DFT results

According to PET-OMat-S (machine-learned potential), NiRu2Cu2Al5 (Cm) has a compression modulus of 136 GPa.
According to GGA-PBEsol, Sc4Ir3Ag (11-20) (No. 166) (film thickness 4.6 Å) has a work function φ of 3.70 eV.